First-principles data

formula, symmetry, case, theory, result, experimental value
tin(IV) selenide, -, "two-dimensional (2D) nanosheet, biaxial in-plane strain ε = +1.2%", HSE06@PBE, calculated lowest direct bandgap 1.736 eV, -
NiCoLa2, R3m, -, PBE, V/N 25.9 Å³ per atom, -
TaNbO5, Pmm2, +2% biaxial strain in the (100) plane, GLLB-SC, calculated lowest direct bandgap 4.733 eV, -
NiCo3Sb3As5, Pm, -, r2SCAN, average DOS within approximately ±0.4 eV of the Fermi level 0.326 states/eV per atom, -
rock-salt NaCl, Fm-3m, -, MS2, calculated Eg 5.96 eV, "band gap 8.75 eV (rock salt, mostly low-temperature values)"
NiCuAl3, I4mm, -, LDA, average DOS within approximately ±0.2 eV of the Fermi level 0.406 states/eV per atom, -
Sr2ZrTiO6, I4/m, -, AM05+U, V/N 13.0 Å³ per atom, -
IrNi3Si4, Pm, -1.5% biaxial strain in the (010) plane, PBEsol, V/N 12.4 Å³ per atom, -
ordered Sn0.3125Ge0.6875, Pmm2, -, PBEsol, V/N 26.4 Å³ per atom, -
NiCoGe4, R-3m, -, PBEsol, average DOS within approximately ±0.2 eV of the Fermi level 0.341 states/eV per atom, -
BaPbTi2O6, Amm2, -, SevenNet-l3i5+D3(BJ) (machine-learned potential), V/N 12.9 Å³ per atom, -
Ni2HfTiO6, R3, "+1.6% biaxial strain in the (0001) plane, other dimensions held", LDA+U, largest on-site spin moment 1.707 μB, -
Ge2Bi2S5, -, sheet, LDA, ionisation energy 5.79 eV, -
cubic aluminum nitride, F-43m, -, PBEsol, formation energy per atom -1.48 eV/atom, "AlN (wurtzite, P63mc): formation enthalpy -318.4 kJ/mol (300 K)"
MoWV2Te8, P-6m2, -, rev-vdW-DF2, formation energy per atom -0.22 eV/atom, -
InCsO2, P63/mmc, -, HSE06@PBE, calculated Eg 3.59 eV, -